the reaction CH3CH(CH3)OH* → CH3C(CH3)OH* + H* on Ru(0001) precovered with 2.9 PF3 per nm², 1.02 nm² cell; harmonic transition-state theory on r2SCAN+rVV10//rev-vdW-DF2 (remark: the same calculation in rev-vdW-DF2 missed its lab check on clean surfaces' barriers; any barrier to entering the layer is left out; may be too fast, as any rise to the separated fragments isn't counted); log10 of the reactive sticking probability at 300 °C, assuming no blocking by the layer: -0.2